Calculated properties

Fe2KS6 (space group Fd-3m); PW91 (remark: not the ground state); density of states within about 0.4 eV of the Fermi level 0.851 states/eV per atom; spin polarisation near the Fermi level -29.65 %; largest spin moment on one atom 1.678 μB
CNTi2 (space group Cmmm); DFT-PBE; density of states within about 0.4 eV of the Fermi level 0.312 states/eV per atom; energy relative to the Cm order -0.146 meV/atom
W2GeSiO8 (space group Pmmm); PW91; density of states within about 0.4 eV of the Fermi level 0.325 states/eV per atom
HfNbTi2O8 (space group Cmm2), at 10 GPa; DFT-PBEsol (remark: doubtful); density of states within about 0.4 eV of the Fermi level 0.348 states/eV per atom; spin polarisation near the Fermi level 26.74 %